Simulation summary

MnO2 (space group I4/m) / r2SCAN+U / shear modulus G 51 GPa / Young's modulus E 136 GPa
WMo2N2 (space group I4/mmm, no. 139) / DFT-PBE / shear modulus G 138 GPa / Young's modulus E 363 GPa
LaPdAuSn2 (space group P4/nmm, no. 129) / DFT (r2SCAN) / shear modulus G 10 GPa / Young's modulus E 28 GPa
tungsten oxytrichloride (WOCl3) (space group P42/n, no. 86) / r2SCAN+rVV10 / shear modulus G 15 GPa / Young's modulus E 37 GPa
gadolinium oxytelluride (Gd2O2Te) (space group P-3m1, no. 164) / DFT (r2SCAN) / shear modulus G 57 GPa / Young's modulus E 144 GPa
SrZnBi2 (space group I4/mmm, no. 139) / r2SCAN+rVV10 / shear modulus G 23 GPa / Young's modulus E 57 GPa
Pb2PaO4I (space group P4/mmm, no. 123) / r2SCAN+rVV10 / shear modulus G 39 GPa / Young's modulus E 100 GPa
Cr2Be3Ga (space group R-3m, no. 166), no spin / DFT (r2SCAN) / shear modulus G 155 GPa / Young's modulus E 363 GPa
LaYbAl4 (space group F-43m, no. 216) / DFT (r2SCAN) / shear modulus G 46.1 GPa / Young's modulus E 113 GPa
Pb6Al2Ge6O21 (space group P321, no. 150) / r2SCAN+rVV10 / shear modulus G 33 GPa / Young's modulus E 81 GPa
ZrVW (space group P3m1, no. 156) / DFT-PBE / shear modulus G 39 GPa / Young's modulus E 109 GPa
sodium orthothioborate (Na3BS3) (space group C2/c, no. 15) / DFT-PBE / shear modulus G 12 GPa / Young's modulus E 30 GPa